DFT-r2SCAN gives interstitial bromine in intermetallic Ni2Al3 (P-3m1) (another low site, Br next to 6 Al and 1 Ni, host Ni displaced off the lattice sites, 0.78 Å from the nearest ideal Ni site) a smallest ħω of the three localized Br modes in a rigid host lattice of 15 meV, a Br LVM energy (middle of 3 modes, fixed host) of 19 meV and a highest Br vibrational frequency ħω in the rigid-lattice approximation of 24 meV.